HSE06@PBE gives the (110) facet of tetragonal SrMgSe2 [P4/mmm] (5.9 Å thick) a CBM depth below vacuum of 3.0 eV.
DFT (PBEsol) gives neutral fluorine at an interstitial site in trigonal TaWS2Se2 [P3m1] (vs. pure elements, 24 atoms/cell) (remark: doubtful: it includes the strain energy of another functional's geometry) an energy of formation of -0.9 eV.
DFT (PBE) gives a sheet of WSeTe [P63mc] (1 layer) (remark: doubtful) a valence band maximum below the vacuum level of 5.2 eV.
r2SCAN meta-GGA predicts that the neutral titanium vacancy (site 1 of 2) in rhombohedral HfTi3N4 [R-3m] (periodic cell with 32 atoms) (remark: doubtful: the average over energy may be far from the value at the Fermi level itself, and can even change the other way) has a density of electronic states g(E) within roughly 0.4 eV on either side of the Fermi level of 0.374 states/eV per atom.
DFT (PBE) predicts that the (010) facet of orthorhombic V3Mn [Cmmm] (8.5 Å thick) (remark: doubtful) has an E_surf of 2.7 J m-2.
DFT-LDA predicts that cubic In4Se3S [Pm-3m] has a density of electronic states g(E) within roughly 0.4 eV on either side of the Fermi level of 0.445 states/eV per atom.
HSEsol gives an ultrathin sheet of rhombohedral ZrNCl [R-3m] (3 layers thick) a valence band maximum below the vacuum level of 7.3 eV.
PBE0@PBE gives a neutral S vacancy (site 1 of 2) in Cd3S2Se [P3m1] (54-atom cell) a theoretical largest energy gap near the Fermi level of 2.700 eV and a theoretical energy separation between the highest filled and lowest empty states of 2.700 eV.
As measured, undoped MgTe (β, wurtzite, P63mc) has a band gap of 3.49 eV (direct). r2SCAN meta-GGA gives neutral lithium at an interstitial site in wurtzite MgTe (periodic cell with 36 atoms) a theoretical largest energy gap near the Fermi level of 2.214 eV and a theoretical energy separation between the highest filled and lowest empty states of 0.079 eV.
RPBE predicts that rhombohedral Li4Ag2InBi [R3m] (remark: doubtful: it includes the strain energy of another functional's geometry) has a heat of formation of -0.3 eV atom⁻¹.
When Ag (Fm-3m) is measured, the shear modulus is 30.3 GPa (fcc), the Young's modulus is 76 GPa (fcc, 293 K), the C11 is 123 GPa, the C12 is 93.4 GPa (A1, single crystal, 298 K, adiabatic) and the C44 is 46.1 GPa (A1, single crystal, 298 K, adiabatic). DFT (PBE) gives Ag a density of electronic states g(E) within roughly 0.4 eV on either side of the Fermi level of 0.290 states/eV per atom, a Hill shear modulus of 27.97 GPa, a polycrystalline Young's modulus (Hill) of 76.13 GPa, an elastic tensor component C11 of 111.6 GPa, an elastic tensor component C12 of 81.16 GPa and an elastic tensor component C44 of 42.02 GPa.
r2SCAN meta-GGA predicts that the (101) facet of tetragonal Zr2Ir [I4/mcm] (8.5 Å thick) (remark: doubtful: it includes the strain energy of another functional's geometry) has an E_surf of 1.8 J m-2.